Computed values

formula  system  functional  C_Q(¹¹⁵In) [MHz]  asymmetry of the EFG tensor  net spin within the atom's Voronoi cell [electrons]  site-projected net spin of s character (PAW sphere) [electrons]  p contribution to the site's PAW-sphere spin magnetisation [electrons]
bixbyite In2O3  In-site Mo, charge +1, spin 1, on the In site with 6 O at a mean 2.19 Å, about C2 symmetry, nucleus: In with 6 O at 2.13 to 2.28 Å, 3.85 Å from the atom with the most spin, mean of 2 alike  DFT-HSE06  178  0.58  0.003  0.002  0.001